1. orthorhombic Cu3PS2Se2 (space group Pmn21), substitutional Br impurity at the Se site (Br(Se)) (site 1 of 2), 1 out of 8: GGA-PBEsol energy of substitution 0.28 eV